DFT results

At the DFT (PBEsol) level, ZnIr2Te4 in Fd-3m shows a mean atomic volume of 25.0 Å³ per atom.
At the r2SCAN meta-GGA level, GeSiCSn in P3m1 (at 5 GPa) shows a mean atomic volume of 17.7 Å³ per atom.
At the DFT (PBEsol) level, BaSc$_2$S$_2$Se$_2$ in Cccm, orthorhombic shows a calculated energy band gap of 2.06 eV.
At the WC level, La$_3$Ti$_3$Al$_2$C$_2$ (lanthanum titanium aluminum carbide) in Fmmm, orthorhombic shows a density of electronic states g(E) within roughly 0.4 eV on either side of the Fermi level of 0.942 states/eV per atom.
At the PET-MAD-S 1.6 (machine-learned potential) level, the Pt-Zn compound Pt$_5$Zn$_3$ in R-3m, rhombohedral shows a mean atomic volume of 14.7 Å³ per atom.
According to PET-OMAD-S (machine-learned potential), Ta$_4$ZrNbW$_2$Co$_4$ in Amm2, orthorhombic ((001)-plane biaxial strain: -0.75%) has a frequency of the lowest Γ-point optical mode (negative values denote imaginary frequencies) of 90.00 cm⁻¹.
According to DFT (PBEsol), LiAlSe2 in I4/mcm has a density of 3.893 g/cc, a ⟨d$_{NN}$⟩ of 2.580 Å, an a-axis length of 7.252 Å, a lattice parameter c of 6.225 Å and a mean Li-site bond distance (CN = 10) of 3.090 Å.
According to BLYP, the Ti-Cu-Zn-Al compound TiCuZnAl in Pmmm, orthorhombic has a mean atomic volume of 15.3 Å³ per atom.
At the MACE-MPA-0 (machine-learned potential) level, the Y-Al compound Y$_2$Al in I4/mcm, tetragonal shows a mean atomic volume of 27.7 Å³ per atom.
At the HISS+SOC level, the Mg-Zr-Al compound MgZr$_2$Al in I4/mmm, tetragonal shows a calculated energy band gap of 0.00 eV.
At the HSE06 hybrid DFT level, Ba2LaRuO6 in P-1 (ε_biax = +1% in the (100) plane, all other strains zero) (remark: not the ground state) shows a calculated energy band gap of 2.23 eV.
According to r2SCAN meta-GGA, the Ni-Cu compound NiCu$_7$ in Fm-3m, cubic has a formation energy of 0.01 eV/atom.